| compound | functional | remark | ΔE_rxn (species adsorbed separately) [eV] |
|---|---|---|---|
| the reaction CH2C* → CHC* + H* on Co/Si-terminated CoSi2(110) | optB88-vdW//rev-vdW-DF2 | not checked against measurements | 0.56 |
| the reaction MoN* → Mo* + N* on Mo(111) | optB88-vdW//rev-vdW-DF2 | this method puts whole depositions too far uphill | -0.28 |
| the reaction NH3* → NH2* + H* on W(110) | rev-vdW-DF2 | not checked against measurements | -0.87 |
| H atom transfer from adsorbed CH3OH to the Al-terminated RuAl(100) surface, leaving CH2OH* | rev-vdW-DF2 | not checked against measurements | -0.07 |